Computed values

CaNi2B2N (I4/mmm) was studied in r2SCAN meta-GGA, where its volume equals 10 Å³ per atom.